Simulation summary

r2SCAN run on Cu4HgIn (F-43m) finished: calculated E_g = 0.0 eV